Calculations on XA-type GaCoMn2 with PBEsol+DMFT yield a largest lasting moment of a d shell in the paramagnet of 2.587 μB and a largest instantaneous moment of a d shell of 2.984 μB.
Calculations on tetragonal SnNi2La2 in P4/mbm with MS0 yield a density of states within about 0.4 eV of the Fermi level of 0.704 states/eV per atom.
With r2SCAN, we obtain for Sn substituting for Ga in Sc2Ir3Ga in P-3m1 (1 in 6) a lattice constant a of 4.459 Å, a lattice constant c of 10.94 Å, a mean distance from the doped site to its 8 nearest neighbours of 2.767 Å and a change in volume per atom of 1.191 %.
Calculations on monoclinic SnEuF7 in P2_1 with SOGGA (remark: doubtful: it includes the strain energy of another functional's geometry) yield a formation energy of -3.0 eV per atom.
With HSE06, we obtain for a neutral Mo vacancy (next to 2 Mo and 6 Nb) in Nb2Mo3 in R-3m (35-atom cell, Nb-rich) (remark: doubtful: it includes the strain energy of another functional's geometry) a formation energy of 3.5 eV.
Calculations on a substitutional germanium impurity at the tin site (Ge_{Sn}) in hexagonal SnAg2La in P6_3/mmc (site fraction 1/8) with r2SCAN yield a density of states within about 0.4 eV of the Fermi level of 0.575 states/eV per atom.
Calculations on orthorhombic CaAs2 in Pnma with PBEsol yield a lowest optical phonon at the zone centre (negative if imaginary) of 53.21 cm⁻¹.
With SOGGA, we obtain for a substitutional phosphorus impurity at the oxygen site (P_{O}) (next to 4 La) in orthorhombic SnLa2O5 in Pbam (site fraction 1/20) a computed widest gap near the Fermi level of 0.326 eV and a computed gap between filled and empty levels of 0.326 eV.
Calculations on monoclinic Al3Ga3Sb2PAs3 in Cm with r2SCAN yield a volume of 24 Å³ per atom.
With PET-OMat-S (machine-learned potential), we obtain for a substitutional arsenic impurity at the phosphorus site (As_{P}) (site 2 of 2) in monoclinic TiLiP2O7 in P2_1 (site fraction 1/8) a substitution energy of 2.4 eV.
With rVV10, we obtain for Pb substituting for Te in hexagonal GaTe in P63/mmc (1 in 16) (remark: doubtful) a substitution energy of 1.8 eV.
Calculations on a neutral rhodium vacancy defect (Vac_{Rh}) (next to 4 Mo and 8 Rh) in orthorhombic Rh2Mo in Cmcm (36 atoms/cell) with r2SCAN+SOC yield a density of states within about 0.4 eV of the Fermi level of 0.782 states/eV per atom.
With PBEsol, we obtain for the (100) surface of Rh7In3 in C2/m (13.7 Å film) a density of states within about 0.2 eV of the Fermi level of 1.323 states/eV per atom.
Calculations on a 2D slab of matlockite-type BiOCl (2L) with r2SCAN+D3(BJ) yield an electron affinity of 4.6 eV.
Calculations on monoclinic AlGa3PN2As in Pm with PBEsol yield a transverse speed of sound in a polycrystal of 3.551 km/s and an elastic Debye temperature of 470.8 K.
Calculations on a substitutional hydrogen impurity at the nitrogen site (H_{N}) in tetragonal NbCrCN in P4/mmm (site fraction 1/8) with r2SCAN+rVV10 yield a density of states within about 0.4 eV of the Fermi level of 0.332 states/eV per atom, a net spin moment of the cell of 0.000 μB and a largest spin moment on one atom of 2.665 μB.
With HSE06, we obtain for monoclinic Ru3CuAg4Co4 in Cm a magnetic moment of 1.1 μB per atom.
Calculations on a substitutional iridium impurity at the cobalt site (Ir_{Co}) in rhombohedral CoScCa3O6 in R-3c (site fraction 1/4) with BLYP yield a computed widest gap near the Fermi level of 1.527 eV and a computed gap between filled and empty levels of 1.527 eV.
With rev-vdW-DF2, we obtain for a substitutional ruthenium impurity at the gold site (Ru_{Au}) in A15 AuTa3 (site fraction 1/8) (remark: doubtful: it includes the strain energy of another functional's geometry) a substitution energy of -1.0 eV.
Calculations on a substitutional gallium impurity at the platinum site (Ga_{Pt}) in L12 AlPt3 (site fraction 1/24) with r2SCAN yield a density of states within about 0.4 eV of the Fermi level of 0.458 states/eV per atom.
Calculations on Ta2VIr3Rh3Co3 in P-1 with PBEsol yield a formation energy of -0.5 eV per atom.
With rVV10, we obtain for monoclinic WNb2S6 in C2/m a formation energy of -1.0 eV per atom.
Calculations on a substitutional indium impurity at the silver site (In_{Ag}) in tetragonal Ag2Pd4La in I4/mmm (site fraction 1/8) with HISS yield a density of states within about 0.4 eV of the Fermi level of 0.268 states/eV per atom.
Calculations on monoclinic Zn3PtPd3Sc2 in Cm with PBEsol yield a density of states within about 0.4 eV of the Fermi level of 0.348 states/eV per atom and an energy of mixing from Sc2Pt4Zn3 and Sc2Pd4Zn3 in the C2/m structure of -8.520 meV/atom.